Simulation summary

tetragonal strontium manganese oxide (Sr5Mn5O13) in P4/m by r2SCAN+U → Λ50 (r2SCAN+U phonon BTE, 300 K) 28.3 nm, four-phonon scattering fraction for heat-carrying modes at 300 K from the Boltzmann transport equation with r2SCAN+U 6.9 %
orthorhombic bismuth chromium oxide (BiCrO3) in Pnma by r2SCAN+U → Λ50 (r2SCAN+U phonon BTE, 300 K) 1.9 nm, four-phonon scattering fraction for heat-carrying modes at 300 K from the Boltzmann transport equation with r2SCAN+U 34.5 %
monoclinic chromium niobium oxide (CrNbO4) in C2/m by r2SCAN+U → Λ50 (r2SCAN+U phonon BTE, 300 K) 61.4 nm, four-phonon scattering fraction for heat-carrying modes at 300 K from the Boltzmann transport equation with r2SCAN+U 9.2 %
orthorhombic barium holmium nickel oxide (BaHo2NiO5) in Immm by r2SCAN+U → Λ50 (r2SCAN+U phonon BTE, 300 K) 10.8 nm, four-phonon scattering fraction for heat-carrying modes at 300 K from the Boltzmann transport equation with r2SCAN+U 10.4 %
rhombohedral GaCr(BO3)2 in R-3 by r2SCAN+U → Λ50 (r2SCAN+U phonon BTE, 300 K) 69.5 nm, four-phonon scattering fraction for heat-carrying modes at 300 K from the Boltzmann transport equation with r2SCAN+U 2.8 %
trigonal magnesium vanadium oxide (Mg2VO3) in P-3m1 by r2SCAN+U → Λ50 (r2SCAN+U phonon BTE, 300 K) 27.3 nm, four-phonon scattering fraction for heat-carrying modes at 300 K from the Boltzmann transport equation with r2SCAN+U 7.0 %, relative increase in r²SCAN+U κph at T = 300 K with isotope scattering switched off 7.56 %
double perovskite Sr2CuTeO6 by r2SCAN+U → Λ50 (r2SCAN+U phonon BTE, 300 K) 11.7 nm, four-phonon scattering fraction for heat-carrying modes at 300 K from the Boltzmann transport equation with r2SCAN+U 14.1 %, r2SCAN+U lattice thermal conductivity at 300 K for a grain size of 50 nm, normalized to the bulk value 74.4 %
orthorhombic lithium nickel oxide (LiNi2O4) in Imma by r2SCAN+U → Λ50 (r2SCAN+U phonon BTE, 300 K) 88.4 nm, r2SCAN+U four-phonon scattering fraction for heat-carrying modes at 300 K 2.02 %
triclinic NiV2O6 by r2SCAN+U → Λ50 (r2SCAN+U phonon BTE, 300 K) 31.6 nm, four-phonon scattering fraction for heat-carrying modes at 300 K from the Boltzmann transport equation with r2SCAN+U 6.0 %, r2SCAN+U lattice thermal conductivity at 300 K for a grain size of 50 nm, normalized to the bulk value 62.2 %
tetragonal tantalum vanadium oxide (TaVO4) in I4_1md by r2SCAN+U → Λ50 (r2SCAN+U phonon BTE, 300 K) 57.0 nm, four-phonon scattering fraction for heat-carrying modes at 300 K from the Boltzmann transport equation with r2SCAN+U 5.8 %
orthorhombic NiSO4 in Cmcm by r2SCAN+U → Λ50 (r2SCAN+U phonon BTE, 300 K) 26.9 nm, four-phonon scattering fraction for heat-carrying modes at 300 K from the Boltzmann transport equation with r2SCAN+U 7.4 %
γ-Ni2SiO4 by r2SCAN+U → Λ50 (r2SCAN+U phonon BTE, 300 K) 124.0 nm, four-phonon scattering fraction for heat-carrying modes at 300 K from the Boltzmann transport equation with r2SCAN+U 3.0 %
monoclinic LaCrAsO6 in Cc by r2SCAN+U → Λ50 (r2SCAN+U phonon BTE, 300 K) 17.3 nm, four-phonon scattering fraction for heat-carrying modes at 300 K from the Boltzmann transport equation with r2SCAN+U 4.7 %
paramelaconite (Cu4O3) by r2SCAN+U → Λ50 (r2SCAN+U phonon BTE, 300 K) 45.7 nm, four-phonon scattering fraction for heat-carrying modes at 300 K from the Boltzmann transport equation with r2SCAN+U 14.7 %
monoclinic CuTi2O2(PO4)2 in P2_1/c by r2SCAN+U → Λ50 (r2SCAN+U phonon BTE, 300 K) 10.0 nm, four-phonon scattering fraction for heat-carrying modes at 300 K from the Boltzmann transport equation with r2SCAN+U 19.3 %
monoclinic copper manganese oxide (CuMnO2) in C2/m by r2SCAN+U → Λ50 (r2SCAN+U phonon BTE, 300 K) 64.7 nm, four-phonon scattering fraction for heat-carrying modes at 300 K from the Boltzmann transport equation with r2SCAN+U 14.5 %, relative increase in r²SCAN+U κph at T = 300 K with isotope scattering switched off 0.86 %